Simulation summary

AM05 gives LiCa2AgCl6 (space group R3) (under biaxial strain of +1% in the (0001) plane) a hole effective mass (harmonic mean over directions) of 3.383 m_e, an elastic strain energy of 0.615 meV atom⁻¹ and a direction-averaged in-plane stress σ_ip (positive for tension) of 0.403 GPa.
rev-vdW-DF2 predicts that BiSF (space group P63mc) (with the lattice vectors of BiSeF) has a hole effective mass (harmonic mean over directions) of 0.849 m_e, a polycrystalline shear modulus in the Voigt-Reuss-Hill approximation of 9.83 GPa, an isotropic Young's modulus in the Voigt–Reuss–Hill (VRH) scheme of 24.80 GPa, a C11 of 82.51 GPa and a C12 of 24.54 GPa.
LDA gives XeCl2 (space group I4/mmm) (remark: doubtful) a hole effective mass (harmonic mean over directions) of 5.868 m_e.
r²SCAN+D3(BJ)-ATM gives monoclinic Cu2SiS3 (space group Cc) (+1.8% shear strain between [100] and [010]) a hole effective mass (harmonic mean over directions) of 0.714 m_e, an elastic strain energy of 0.753 meV atom⁻¹ and a stress in shear of 0.778 GPa.
r2SCAN gives Ac2HfN2S2 (space group I4/mmm) (+3% uniaxial strain along [001]) (remark: doubtful) a hole effective mass (harmonic mean over directions) of 0.384 m_e.
rSCAN gives Ge4Se3Te (space group Pm) (uniaxial ε_[010] = +1.6%, ε_⊥ = 0) a hole effective mass (harmonic mean over directions) of 0.412 m_e.
r²SCAN+D3(BJ) gives CO2-III (space group Cmce) (at p = 4 GPa) (remark: doubtful: two programs disagree under rVV10) a hole effective mass (harmonic mean over directions) of 2.179 m_e.
BLYP predicts that Ga2Hf2O7 (space group C2/m) has a hole effective mass (harmonic mean over directions) of 1.817 m_e.
mBJ predicts that Sr2LaTaO6 (space group R-3) (with the lattice vectors of Ca2LaTaO6) (remark: doubtful) has a hole effective mass (harmonic mean over directions) of 2.469 m_e.
r2SCAN gives Ag2HfS2Se (space group C2/m) (uniaxially strained by +1% along [010]) a hole effective mass (harmonic mean over directions) of 0.695 m_e, an elastic strain energy of 0.441 meV atom⁻¹ and a uniaxial stress σ (positive in tension) of 0.648 GPa.
rVV10 predicts that C10H10Au2Cl2N2Se2 (space group P-1) has a hole effective mass (harmonic mean over directions) of 2.786 m_e, a polycrystalline shear modulus in the Voigt-Reuss-Hill approximation of 4.03 GPa, an isotropic Young's modulus in the Voigt–Reuss–Hill (VRH) scheme of 11.08 GPa and a Poisson's ratio from the Hill-averaged bulk and shear moduli of 0.376.
r2SCAN gives K3Ag2AuAs2 (space group C2/m) (under biaxial strain of +1.2% in the (001) plane) a hole effective mass (harmonic mean over directions) of 0.539 m_e, an elastic strain energy of 1.008 meV atom⁻¹ and a direction-averaged in-plane stress σ_ip (positive for tension) of 0.501 GPa.